Simulation summary

Compound & Symmetry & Case & Theory & Remark & Result \\
\hline
Ca3CoIn3Sn2 & P-62m & neutral In-on-Ca antisite, 27-atom cell & LDA & - & electronic density of states near the Fermi level (within about 0.4 eV) 0.432 states/eV per atom \\
Ta4Mn5NbNi2 & C2/m & - & HSE06 & - & calculated band-gap energy 0.00 eV \\
MgCd$_{2}$ZnTe$_{3}$S & Cm & - & r2SCAN & - & heat of formation -0.74 eV/atom \\
TaSe2 & R-3m & - & rVV10 & - & single-crystal elastic constant C33 54.15 GPa; single-crystal elastic constant C44 6.39 GPa; Poisson's ratio (Voigt–Reuss–Hill average) 0.285 \\
FeSi2 & P4/mmm & Ga substituting for Si, 1 in 16 & MACE-MPA-0 (machine-learned potential) & - & ΔE$_{sub}$ 0.26 eV \\
Mg3RhAl3Si2 & P-62m & (10-10) surface, 11.6 Å film & PBEsol & - & E$_{surf}$ 1.07 J/m² \\
Ba$_{3}$SnO & Imma & sulfur substitutional on oxygen (S$_{O}$), substituted fraction x = 1/6 & r2SCAN & doubtful & ΔE$_{sub}$ 1.74 eV \\
tetragonal AgGaS$_{2}$ & - & chromium substitutional on silver (Cr$_{Ag}$), substituted fraction x = 1/8 & HSE06 & - & calculated energy gap between occupied and unoccupied states 0.840 eV; total magnetization of the cell 5 μ_B; largest local spin magnetic moment μ$_{spin}$ 4.143 μ_B \\
Cd$_{2}$ZnS$_{3}$ & Pmn2$_{1}$ & (0 1 0) facet, 12.1-Å-thick slab & GAM & - & ionization potential 6.00 eV \\
FeSi & Pm-3m & antimony substitutional on silicon (Sb$_{Si}$), substituted fraction x = 1/16 & PBEsol & - & ΔE$_{sub}$ 3.75 eV \\
CoPd$_{2}$Al$_{3}$ & P4/mmm & ruthenium substitutional on cobalt (Ru$_{Co}$), substituted fraction x = 1/4 & PBEsol & - & electronic density of states near the Fermi level (within about 0.4 eV) 0.374 states/eV per atom; spin polarization around the Fermi energy 2.34 %; largest local spin magnetic moment μ$_{spin}$ 0.410 μ_B \\
CuGeP2 & I-42d & - & PBEsol & without LO-TO splitting & ω$_{max}$(Γ) 357 cm⁻¹ \\
Bi$_{2}$Ge$_{3}$O$_{9}$ & P6$_{3}$/m & arsenic substitutional on oxygen (As$_{O}$) (next to 1 Ge), substituted fraction x = 1/18 & HSE06 & - & lattice constant a 7.200 Å; lattice parameter c 10.49 Å; avg. dopant–NN distance 2.369 Å; atomic volume change ΔΩ/Ω$_{0}$ 8.412 % \\
CoPt$_{2}$Si$_{3}$ & P2$_{1}$/m & - & BEEF-vdW & - & electronic density of states near the Fermi level (within about 0.4 eV) 0.279 states/eV per atom \\
Hf$_{5}$N$_{4}$ & I4/m & (1 0 0) facet, 7.1-Å-thick slab & r²SCAN+D3(BJ) & doubtful: it includes the strain energy of another functional's geometry & E$_{surf}$ 2.62 J/m² \\
Pd$_{2}$AgSb & Fm-3m & (1 1 0) facet, 9.1-Å-thick slab & HSE06 & doubtful: it includes the strain energy of another functional's geometry & E$_{surf}$ 0.76 J/m² \\
Ba$_{4}$ScBi$_{3}$O$_{12}$ & Im-3m & neutral barium-site vacancy (V$_{Ba}$), supercell size: 40 atoms & r2SCAN & - & average outward displacement of the defect's nearest neighbors 0.150 Å; maximum host-atom displacement 0.159 Å \\
Y$_{4}$RuCu$_{3}$ & P4/mmm & (1 1 0) facet, 12.0-Å-thick slab & HSE06 & - & WF 3.35 eV \\
Fe$_{3}$Al & Fm-3m & cobalt substitutional on aluminum (Co$_{Al}$), substituted fraction x = 1/8 & PBEsol & - & lattice constant a 5.654 Å; ⟨d$_{NN}$⟩ (dopant site, 8-fold coordination) 2.392 Å; atomic volume change ΔΩ/Ω$_{0}$ -0.235 % \\
Cu2AgTaSSe3 & Cm & - & PBEsol & - & heat of formation -0.49 eV/atom \\
Sc5SiSe4S & C2/m & - & r2SCAN & - & electronic density of states near the Fermi level (within about 0.4 eV) 0.240 states/eV per atom; mixing enthalpy with respect to C2/m Sc$_{5}$SiSe$_{5}$ and C2/m Sc$_{5}$SiS$_{5}$ 4.301 meV/atom \\
Ru$_{2}$RhAl$_{3}$ & P4/mmm & silver substitutional on rhodium (Ag$_{Rh}$), substituted fraction x = 1/4 & r2SCAN & - & electronic density of states near the Fermi level (within about 0.4 eV) 0.484 states/eV per atom \\
CaCuF5 & P-1 & - & AM05 & not the ground state & electronic density of states near the Fermi level (within about 0.4 eV) 0.526 states/eV per atom; largest local spin magnetic moment μ$_{spin}$ 0.001 μ_B \\
Zn$_{3}$Hg$_{2}$Se$_{2}$Te$_{3}$ & Imm2 & - & r2SCAN & - & volume 28.6 Å³/atom \\